## RuPrBa₂O₆ (space group P4/mmm, no. 123), +4.5% uniaxial strain along [100]
PBEsol+DMFT results
largest long-lived d-shell local moment in the paramagnetic state: 1.936 Bohr magnetons
highest instantaneous on-site magnetic moment of the d electrons: 2.325 Bohr magnetons

## Al₃CoY₃Si₂ (space group P6̄2m, no. 189)
PBEsol+DMFT results
largest long-lived d-shell local moment in the paramagnetic state: 0.095 Bohr magnetons
highest instantaneous on-site magnetic moment of the d electrons: 1.410 Bohr magnetons
quasiparticle mass renormalisation: 1.097

## Tl2MnSnTe4 (space group I-42m), -1% biaxial strain in the (001) plane
PBEsol+DMFT results
largest long-lived d-shell local moment in the paramagnetic state: 4.800 Bohr magnetons
highest instantaneous on-site magnetic moment of the d electrons: 4.821 Bohr magnetons

## CuCo₄Ru₂ (space group R3m, no. 160)
PBEsol+DMFT results
largest long-lived d-shell local moment in the paramagnetic state: 0.869 Bohr magnetons
highest instantaneous on-site magnetic moment of the d electrons: 1.650 Bohr magnetons
quasiparticle mass renormalisation: 1.952

## Ga₂Co₂Se₅ (space group P3̄m1, no. 164), on the lattice of Mn2Ga2Se5
PBEsol+DMFT results
largest long-lived d-shell local moment in the paramagnetic state: 1.088 Bohr magnetons
highest instantaneous on-site magnetic moment of the d electrons: 1.663 Bohr magnetons
quasiparticle mass renormalisation: 3.757

## CoScC₂ (space group Amm2, no. 38)
PBEsol+DMFT results
largest long-lived d-shell local moment in the paramagnetic state: 0.145 Bohr magnetons
highest instantaneous on-site magnetic moment of the d electrons: 1.416 Bohr magnetons
quasiparticle mass renormalisation: 1.271

## Rh7Co (space group Fm-3m)
PBEsol+DMFT results
remark: not the ground state
largest long-lived d-shell local moment in the paramagnetic state: 0.953 Bohr magnetons
highest instantaneous on-site magnetic moment of the d electrons: 1.716 Bohr magnetons
quasiparticle mass renormalisation: 1.496

## LaNi7O12 (space group Im-3), on the lattice of LuNi7O12
PBEsol+DMFT results
largest long-lived d-shell local moment in the paramagnetic state: 1.105 Bohr magnetons
highest instantaneous on-site magnetic moment of the d electrons: 1.425 Bohr magnetons